Calculated properties

Calculations on VWS3Se (space group P3m1) with LAK yield a DOS within ~0.4 eV of E<sub>F</sub> of 0.188 states/eV per atom, a spin polarization near the Fermi level of -43.12 % and a maximum local spin moment of 1.030 μB.
With DFT-PBEsol, we obtain for RhNiSi3Ge (space group P21/m) (remark: doubtful: the average over energy may be far from the value at the Fermi level itself, and can even change the other way) a DOS within ~0.4 eV of E<sub>F</sub> of 0.266 states/eV per atom.
With mBEEF, we obtain for CrBi3Se6S2 (space group C2/m) (on the lattice of CrSb3Se6S2) a DOS within ~0.4 eV of E<sub>F</sub> of 0.469 states/eV per atom, a spin polarization near the Fermi level of 11.87 % and a maximum local spin moment of 2.867 μB.
With mBEEF, we obtain for ZrNiGe (space group Pnma) (+1% uniaxial strain along [100]) a DOS within ~0.4 eV of E<sub>F</sub> of 0.434 states/eV per atom.